gas-phase reaction Al2H2(CH3)4 → 2 AlH(CH3)2 by rev-vdW-DF2//PBE0-D3(BJ) (remark: not checked against measurements) => dissociation enthalpy at 298 K 136.5 kJ/mol
gas-phase reaction [ZnMe(OEt)]2 → 2 ZnMe(OEt) by ωB97M-V//PBE0-D3(BJ) (remark: not checked against measurements) => dissociation enthalpy at 298 K 154.1 kJ/mol, Gibbs energy of reaction at 298 K and 1 bar 99 kJ/mol, Gibbs energy of reaction at 500 K and 1 bar 59 kJ/mol, Gibbs energy of reaction at 700 K and 1 bar 19 kJ/mol
gas-phase reaction [Nb(OMe)5]2 → 2 Nb(OMe)5 by ωB97M(2)//PBE0-D3(BJ) (remark: not checked against measurements) => dissociation enthalpy at 298 K 150.6 kJ/mol
gas-phase reaction [SnF2]2 → 2 SnF2 by CCSD(T)//PBE0-D3(BJ) => dissociation enthalpy at 298 K 156.7 kJ/mol
the gas-phase reaction [GaMe2F]2 → 2 GaMe2F by r²SCAN-D4//PBE0-D3(BJ) => dissociation enthalpy at 298 K 164.3 kJ/mol
gas-phase reaction Zr2Br8 → 2 ZrBr4 by ωB97M(2)//PBE0-D3(BJ) (remark: not checked against measurements) => dissociation enthalpy at 298 K 37.9 kJ/mol
gas-phase reaction [GaMe2Et]2 → 2 GaMe2Et by CCSD(T)//PBE0-D3(BJ) => dissociation enthalpy at 298 K 30.3 kJ/mol
gas-phase reaction [GaH2(NMe2)]2 → 2 GaH2(NMe2) by ωB97M(2)//PBE0-D3(BJ) (remark: not checked against measurements) => dissociation enthalpy at 298 K 191.9 kJ/mol
the gas-phase reaction [InH2(OH)]2 → 2 InH2(OH) by ωB97M(2)//PBE0-D3(BJ) (remark: not checked against measurements) => dissociation enthalpy at 298 K 203.5 kJ/mol
gas-phase reaction [CuEt]2 → 2 CuEt by PBE0-D3(BJ) (remark: not checked against measurements; the dimer is a loose pair) => dissociation enthalpy at 298 K 108.4 kJ/mol, reaction entropy at 298 K and 1 bar 179 J/(mol K)
gas-phase reaction [Mo(NH2)4]2 → 2 Mo(NH2)4 by ωB97M(2)//PBE0-D3(BJ) (remark: not checked against measurements; the functionals disagree widely) => dissociation enthalpy at 298 K 273.0 kJ/mol
the gas-phase reaction [ZnCl(NEtMe)]2 → 2 ZnCl(NEtMe) by ωB97M(2)//PBE0-D3(BJ) (remark: not checked against measurements) => dissociation enthalpy at 298 K 186.4 kJ/mol
gas-phase reaction [BMe2(OH)]2 → 2 BMe2(OH) by ωB97M-V//PBE0-D3(BJ) (remark: not checked against measurements; the dimer is a loose pair) => dissociation enthalpy at 298 K 20.0 kJ/mol, Gibbs energy of reaction at 298 K and 1 bar -22 kJ/mol, Gibbs energy of reaction at 500 K and 1 bar -54 kJ/mol, Gibbs energy of reaction at 700 K and 1 bar -85 kJ/mol
the gas-phase reaction [Zn(vinyl)Cl]2 → 2 Zn(vinyl)Cl by ωB97M-V//PBE0-D3(BJ) (remark: not checked against measurements) => dissociation enthalpy at 298 K 74.3 kJ/mol, Gibbs energy of reaction at 298 K and 1 bar 25 kJ/mol, Gibbs energy of reaction at 500 K and 1 bar -11 kJ/mol, Gibbs energy of reaction at 700 K and 1 bar -47 kJ/mol
gas-phase reaction [W(OEt)5]2 → 2 W(OEt)5 by ωB97M(2)//PBE0-D3(BJ) (remark: not checked against measurements; a ground state's spin is unsure) => dissociation enthalpy at 298 K 170.5 kJ/mol
the gas-phase reaction [SiF2]2 → 2 SiF2 by ωB97M-V//PBE0-D3(BJ) (remark: not checked against measurements) => dissociation enthalpy at 298 K -5.7 kJ/mol, Gibbs energy of reaction at 298 K and 1 bar -50 kJ/mol, Gibbs energy of reaction at 500 K and 1 bar -81 kJ/mol, Gibbs energy of reaction at 700 K and 1 bar -112 kJ/mol
gas-phase reaction [Mg(vinyl)2]2 → 2 Mg(vinyl)2 by PBE0-D3(BJ) (remark: not checked against measurements) => dissociation enthalpy at 298 K 143.4 kJ/mol, reaction entropy at 298 K and 1 bar 197 J/(mol K)
gas-phase reaction [InCl2(OAc)]2 → 2 InCl2(OAc) by CCSD(T)//PBE0-D3(BJ) (remark: not checked against measurements) => dissociation enthalpy at 298 K 105.0 kJ/mol
gas-phase reaction [GaCl2I]2 → 2 GaCl2I by CCSD(T)//PBE0-D3(BJ) => dissociation enthalpy at 298 K 91.1 kJ/mol
gas-phase reaction [Cu(OAc)]2 → 2 Cu(OAc) by PBE0-D3(BJ) (remark: not checked against measurements) => dissociation enthalpy at 298 K 366.3 kJ/mol, reaction entropy at 298 K and 1 bar 206 J/(mol K)
the gas-phase reaction [HfCl4]2 → 2 HfCl4 by PBE0-D3(BJ) (remark: not checked against measurements) => dissociation enthalpy at 298 K 33.8 kJ/mol, reaction entropy at 298 K and 1 bar 153 J/(mol K)
gas-phase reaction [GaH2Me]2 → 2 GaH2Me by r²SCAN-D4//PBE0-D3(BJ) (remark: not checked against measurements) => dissociation enthalpy at 298 K 114.0 kJ/mol
gas-phase reaction [InMe2(NEtMe)]2 → 2 InMe2(NEtMe) by ωB97M-V//PBE0-D3(BJ) (remark: not checked against measurements) => dissociation enthalpy at 298 K 210.2 kJ/mol, Gibbs energy of reaction at 298 K and 1 bar 140 kJ/mol, Gibbs energy of reaction at 500 K and 1 bar 94 kJ/mol, Gibbs energy of reaction at 700 K and 1 bar 50 kJ/mol
gas-phase reaction [GaCl2(OtBu)]2 → 2 GaCl2(OtBu) by ωB97M(2)//PBE0-D3(BJ) (remark: not checked against measurements) => dissociation enthalpy at 298 K 247.4 kJ/mol